First-principles data

formula & symmetry & case & theory & q$_{Bader}$ [e] & d$_{min}$(Si-Si) [Å] \\
\hline
elemental silicon & Fd$\bar{3}$m, no. 227 & (311) surface plane, stepped cleavage, slab 18.0 Å thick, in-plane lattice vectors of 7.69 and 13.33 Å at 73° to each other, silicon atom 1.10 Å deeper than the top atom of one face & DFT (r2SCAN) & 0.26 & 2.375 \\